DFT results

[r²SCAN+rVV10//rev-vdW-DF2] elementary step AlH(CH3)2* → Al(CH3)2* + H* on Al3Ta(110) (Al termination) with N(CH3)2 pre-adsorbed at 3.6 per nm², slab area 1.4 × 10⁻¹⁴ cm² per cell (remark: the same calculation in rev-vdW-DF2 missed its lab check on clean surfaces' barriers; the layer rearranges into a higher form than its reference, and a lower one may exist): reverse activation energy relative to the separately adsorbed products = 0.75 eV
[RPBE//rev-vdW-DF2] elementary step HCHO(ad) → HCO(ad) + H(ad) on acac-modified Ir(111) (ligand density 3.1 nm⁻²), 1.61 nm² cell, acac: acetylacetonate (remark: the layer rearranges into a lower form than its reference; the layer has a lower arrangement that the search missed; the layer rearranges into a higher form than its reference, and a lower one may exist; the search may have missed a lower arrangement of the layer; the saddle is mainly another motion than the bond's breaking): reverse activation energy relative to the separately adsorbed products = 0.29 eV
[RPBE//rev-vdW-DF2] reaction Ir(CH2CHCH2)(CH2CCH2)* → Ir(CH2CHCH2)* + CH2CCH2* on Si-terminated IrSi(011) (axes b < a < c) precovered with 15.3 Si per nm², slab area 1.57 × 10⁻¹⁴ cm² per cell (remark: the surface itself rearranges; an adsorbed state may be short-lived; the saddle has no imaginary mode on a rigid slab; the layer is metastable; the saddle is mainly another motion than the bond's breaking): reverse activation energy relative to the separately adsorbed products = 2.19 eV
[optB88-vdW//rev-vdW-DF2] HCOOH* → COOH* + H* on Ru(0001) at an hfac precoverage of 1.3 nm⁻², 1.59 nm² cell, hfac: hexafluoroacetylacetonate (remark: the same calculation in rev-vdW-DF2 missed its lab check on clean surfaces' barriers): reverse activation energy relative to the separately adsorbed products = 0.96 eV
[rev-vdW-DF2] elementary step Si3H8* ⟶ SiH3SiH2* + SiH3* on NbSi2(10-12) (Si termination) precovered with 7.8 CH3/nm², slab area 1.53 × 10⁻¹⁴ cm² per cell (remark: this method missed its lab check on clean surfaces' barriers; the surface itself rearranges; the layer rearranges into a higher form than its reference, and a lower one may exist; the saddle has no imaginary mode on a rigid slab; may include a further rebuilding of the surface; further bonds break past the saddle): reverse activation energy relative to the separately adsorbed products = 1.66 eV
[RPBE//rev-vdW-DF2] reaction MoO2Cl2* + Si* → MoO2Cl* + SiCl* on Si-terminated Mo3Si(110) precovered with 11.8 O per nm², slab area 1.35 × 10⁻¹⁴ cm² per cell (remark: the surface itself rearranges; the layer rearranges into a higher form than its reference, and a lower one may exist; an adsorbed state may be short-lived; the layer has a lower arrangement that the search missed; the barrier may be too high, as the path starts above the reactants' lowest state): reverse activation energy relative to the separately adsorbed products = 5.19 eV
[rev-vdW-DF2] SiH3Cl* scission to SiH2Cl* + H* over Ni-terminated δ-phase Ni2Si (100) (lattice axes b < a < c) carrying 5.7 preadsorbed CO per nm², slab area 1.05 × 10⁻¹⁴ cm² per cell (remark: this method missed its lab check on clean surfaces' barriers; the layer rearranges into a higher form than its reference, and a lower one may exist): reverse activation energy relative to the separately adsorbed products = 0.04 eV, ETS − E(gas-phase reactant) = -1.34 eV, change in apparent activation energy relative to the clean surface, both measured from the gas phase = 0.46 eV
[RPBE//rev-vdW-DF2] *MoOCl4 → *MoCl4 + *O on Mo(321) predosed with chlorine to 7.2 atoms nm⁻², slab area 1.11 × 10⁻¹⁴ cm² per cell (remark: the layer rearranges into a higher form than its reference, and a lower one may exist; an adsorbed state may be short-lived; it may split as it lands; further bonds break past the saddle): reverse activation energy relative to the separately adsorbed products = 1.45 eV
[r²SCAN+rVV10//rev-vdW-DF2] H2* → 2 H* on CH2CHCH2-precovered Rh(211) (2.8 CH2CHCH2/nm²), slab area 1.07 × 10⁻¹⁴ cm² per cell (remark: the same calculation in rev-vdW-DF2 missed its lab check on clean surfaces' barriers; the barrier may be too high, as the path starts above the reactants' lowest state; the slab's lower magnetic state isn't used): reverse activation energy relative to the separately adsorbed products = 0.87 eV, ETS − E(gas-phase reactant) = -0.27 eV, change in apparent activation energy relative to the clean surface, both measured from the gas phase = 0.49 eV
[RPBE//rev-vdW-DF2] reaction SiH3CH3* → CH3* + SiH3* on Si-terminated tetragonal MoSi2(112) precovered with 6.5 CH3 per nm², slab area 1.24 × 10⁻¹⁴ cm² per cell (remark: the surface itself rearranges; the layer rearranges into a higher form than its reference, and a lower one may exist; the layer has a lower arrangement that the search missed; the barrier may be far too high, as the path may not begin at the reactant's lowest pose; counts from the reactant's rearranged layer; the top may be too high, as its layer is in a higher form than the reactant's; may include a further rebuilding of the surface): reverse activation energy relative to the separately adsorbed products = 2.13 eV
[optB88-vdW//rev-vdW-DF2] the reaction CH2C(C)CH2* → CH2C(C)CH* + H* on Al-terminated RuAl(100) precovered with 1.9 tmm per nm², 1.07 nm² cell, tmm: trimethylenemethane (remark: the same calculation in rev-vdW-DF2 missed its lab check on clean surfaces' barriers): reverse activation energy relative to the separately adsorbed products = 0.59 eV
[RPBE//rev-vdW-DF2] elementary step SiH2Cl2* → SiH2Cl* + Cl* on TaSi2(10-12) (Si termination) with N(CH3)2 pre-adsorbed at 3.9 per nm², slab area 1.53 × 10⁻¹⁴ cm² per cell (remark: the layer rearranges into a higher form than its reference, and a lower one may exist; further bonds break past the saddle): reverse activation energy relative to the separately adsorbed products = 1.06 eV, ETS − E(gas-phase reactant) = 1.91 eV